{"formula": "Mo3ReSi8", "sg": "No. 6", "xc": "r2SCAN", "shear modulus [GPa]": 152, "Young's modulus (Y) [GPa]": 368}
{"formula": "Ca9Re10O40", "sg": "No. 82", "xc": "r2SCAN", "bulk modulus B0 [GPa]": 69}
{"formula": "LaPd4Al", "sg": "P4/mmm", "case": "interstitial B", "xc": "r2SCAN", "binding energy Eb of one inserted B atom [eV]": 0.18, "effective volume of one added boron atom [Å^3]": 7.6, "net spin moment change of the simulation cell after inserting one boron atom [μB]": 0.00}
{"formula": "Zn16Sn15TeO48", "sg": "No. 146", "xc": "r2SCANh", "V/N [Å³ per atom]": 11}
{"formula": "AgNbO3", "sg": "C2/m", "xc": "r2SCAN", "bulk modulus B0 [GPa]": 66}
{"formula": "Ca15BeO16", "sg": "F-43m", "xc": "r2SCAN0", "crystallographic density Dx [g/cm³]": 3.60, "energy above the convex hull of competing phases [meV/atom]": 527}
{"formula": "LaYS4", "sg": "P21", "xc": "rev-vdW-DF2", "crystallographic density Dx [g/cm³]": 4.63, "energy above the convex hull of competing phases [meV/atom]": 8}
{"formula": "CsTi2(PO4)3", "sg": "No. 167", "xc": "HSE06", "calculated band gap Eg [eV]": 4.5}